## monoclinic MgZnCd2S3Se (Cm)
PBEsol results
enthalpy of formation: -0.84 eV per atom